Calculated properties

According to GW (G0W0@PBE), orthorhombic O4SiSn [No. 65] ((001) biaxial strain, ε = +0.5%) has a computed minimum vertical band gap of 4.040 eV.
At the SevenNet-l3i5 (machine-learned potential) level, Li4TaBiNb2O12 [R3] (-3% uniaxial strain along [0001]) shows a volume of 11.1 Å³/atom.
At the Stillinger-Weber (force field) level, trigonal Cd2Te3Zn [No. 156] shows a volume of 31.9 Å³/atom.
At the GGA-PBE level, TaCo2As [I41/amd] shows a volume of 13.5 Å³/atom.
At the GGA-PBEsol level, rhombohedral Al3As4In4P3 [No. 160] ((0001) biaxial strain, ε = +0.5%) shows a volume of 24.9 Å³/atom.
According to PBE+U, LiCuMnO2 [Pnma] has a volume of 11.3 Å³/atom.
According to GGA-PBEsol, monoclinic InGaO3 [C2/m] (+3% biaxial strain in the (001) plane, other dimensions held) has an average in-plane normal stress (+ tensile, − compressive) of 8.949 GPa.
At the GGA-PBEsol level, trigonal CdHgS4Zn2 [No. 156] (P3m1 ordered phase, 10% dissimilar pairs) shows a volume of 22.0 Å³/atom.
At the GGA-PBEsol level, tetragonal AgKO [No. 139] (applied [110]–[001] shear of +4.5%) (remark: doubtful) shows a hole effective mass m_h* harmonically averaged over directions of 3.033 m0.
At the RPBE level, tetragonal AuO4Re [No. 88] shows a computed band gap of 1.59 eV.
At the MACE-MPA-0 (machine-learned potential) level, a free-standing 2D crystal of In2SSe (remark: without LO-TO splitting) shows a highest optical phonon frequency at Γ of 260 1/cm.
At the rev-vdW-DF2 level, t-tellurium ((0001) biaxial strain, ε = -1.6%) shows a strain energy per atom of 2.078 meV per atom and an average in-plane normal stress (+ tensile, − compressive) of -0.627 GPa.
According to r²SCAN, a sheet of Zr3Cl4F2 has an electron affinity of 2.85 eV.
According to GGA-PBE, GeSi3O8 [P2/m] has an aggregate shear-wave velocity V_S of 6.143 km/s and a θ_D from the mean sound velocity of 992.9 K.
According to GGA-PBEsol, monoclinic MnNPV [No. 9] ((001) biaxial strain, ε = +1.6%) has a volume of 11.0 Å³/atom.
At the GGA-PBE level, TaMo [Pm-3m] shows a density of states within about 0.2 eV of the Fermi energy of 0.636 states/eV per atom, an avg. Fermi velocity v_F of 7.455 10⁵ m/s, an unscreened plasma energy averaged over polarisation directions of 7.858 eV and a directionally averaged resistivity–mean free path product of 6.947 10⁻¹⁶ Ω m².